Within optB86b-vdW, a nanosheet of WMoTe4 (in-plane ε_xx = ε_yy = +0.5%) is found to have a total energy per atom referenced to zero strain of 0.567 meV/atom and a mean in-plane stress (σ_xx + σ_yy)/2 (negative in compression) of 0.535 N/m.